Calculated properties

GGA-PBEsol predicts that Y2GaSb4 (P-4m2) has an incompressibility of 59 GPa. GGA-PBEsol predicts that CuGe2Sb3 (Imm2) has an incompressibility of 57 GPa. PET-OMAD-S (machine-learned potential) predicts that Mo2IrRu5Al4 (I4/mmm) has an incompressibility of 237 GPa. PET-MAD-S 1.6 (machine-learned potential) predicts that MoNb4N5 (P-6m2) has an incompressibility of 255 GPa.